CH<sub>3</sub>CH(CH<sub>3</sub>)O(ads) on Ni(111) by rev-vdW-DF2 → d<sub>min</sub>(O–Ni), adsorbate O to surface Ni 1.95 Å, intra-adsorbate C–C bond length 1.52 Å, C–O bond length in the adsorbate 1.46 Å